Al2CaGe2 (space group P-3m1), holes in the valence band
functional: HSE06 + spin-orbit coupling
Seebeck coefficient S at T = 900 K and doping concentration 1e+18 cm⁻³: -75 uV/K
Seebeck coefficient S at T = 900 K and doping concentration 1e+19 cm⁻³: -70 uV/K
Seebeck coefficient S at T = 900 K and doping concentration 1e+20 cm⁻³: -14 uV/K
Seebeck coefficient S at T = 900 K and doping concentration 1e+21 cm⁻³: 70 uV/K

Sr3Ca3SnS8 (space group R-3m), electrons
functional: r²SCAN + spin-orbit coupling
Seebeck coefficient S at T = 900 K and doping concentration 1e+18 cm⁻³: -519 uV/K
Seebeck coefficient S at T = 900 K and doping concentration 1e+19 cm⁻³: -323 uV/K
Seebeck coefficient S at T = 900 K and doping concentration 1e+20 cm⁻³: -146 uV/K

Ba3Te2Se (space group P-3m1), electrons
functional: HSE06 + spin-orbit coupling
Seebeck coefficient S at T = 900 K and doping concentration 1e+18 cm⁻³: -631 uV/K
Seebeck coefficient S at T = 900 K and doping concentration 1e+19 cm⁻³: -433 uV/K
Seebeck coefficient S at T = 900 K and doping concentration 1e+20 cm⁻³: -240 uV/K
Seebeck coefficient S at T = 900 K and doping concentration 1e+21 cm⁻³: -78 uV/K

In3Co (space group P42/mnm), mobile electrons
functional: r²SCAN + spin-orbit coupling
remark: The undoped crystal's own electrons and holes change the coefficient by 10 μV/K or more up to 10²¹ per cm³ at 300 K, up to 10²¹ at 600 K and up to 10²¹ at 900 K, and the second set's often at heavier doping and lower temperature too. Those values hang on the overlap, and on giving electrons and holes the same relaxation time
Seebeck coefficient S at T = 900 K and doping concentration 1e+18 cm⁻³: -44 uV/K
Seebeck coefficient S at T = 900 K and doping concentration 1e+19 cm⁻³: -44 uV/K
Seebeck coefficient S at T = 900 K and doping concentration 1e+20 cm⁻³: -44 uV/K
Seebeck coefficient S at T = 900 K and doping concentration 1e+21 cm⁻³: -49 uV/K

Mg2ZnSe2S (space group Cmc21), electrons
functional: r²SCAN + spin-orbit coupling
Seebeck coefficient S at T = 900 K and doping concentration 1e+18 cm⁻³: -441 uV/K
Seebeck coefficient S at T = 900 K and doping concentration 1e+19 cm⁻³: -249 uV/K
Seebeck coefficient S at T = 900 K and doping concentration 1e+20 cm⁻³: -93 uV/K

GaIn3N4 (space group Cm), holes in the valence band
functional: r²SCAN + spin-orbit coupling
remark: The undoped crystal's own electrons and holes change the coefficient by 10 μV/K or more up to 10¹⁹ per cm³ at 600 K and up to 10²⁰ at 900 K, and the second set's often at heavier doping and lower temperature too. Those values, of which some even have their sign reversed, hang on the gap, and on giving electrons and holes the same relaxation time. r2SCAN usually makes a gap too narrow. HSE06 gives these bands a gap of 1.02 eV
Seebeck coefficient S at T = 900 K and doping concentration 1e+18 cm⁻³: -154 uV/K
Seebeck coefficient S at T = 900 K and doping concentration 1e+19 cm⁻³: 21 uV/K
Seebeck coefficient S at T = 900 K and doping concentration 1e+20 cm⁻³: 349 uV/K
Seebeck coefficient S at T = 900 K and doping concentration 1e+21 cm⁻³: 189 uV/K

Na2CaP2O7 (space group P-1), holes
functional: HSE06 + spin-orbit coupling
remark: The holes are so heavy that they may hop rather than move in bands, which the calculation assumes
Seebeck coefficient S at T = 900 K and doping concentration 1e+18 cm⁻³: 885 uV/K
Seebeck coefficient S at T = 900 K and doping concentration 1e+19 cm⁻³: 686 uV/K
Seebeck coefficient S at T = 900 K and doping concentration 1e+20 cm⁻³: 488 uV/K
Seebeck coefficient S at T = 900 K and doping concentration 1e+21 cm⁻³: 289 uV/K

β-cadmium oxalate, mobile electrons
functional: r²SCAN + spin-orbit coupling
Seebeck coefficient S at T = 900 K and doping concentration 1e+18 cm⁻³: -849 uV/K
Seebeck coefficient S at T = 900 K and doping concentration 1e+19 cm⁻³: -651 uV/K
Seebeck coefficient S at T = 900 K and doping concentration 1e+20 cm⁻³: -452 uV/K
Seebeck coefficient S at T = 900 K and doping concentration 1e+21 cm⁻³: -254 uV/K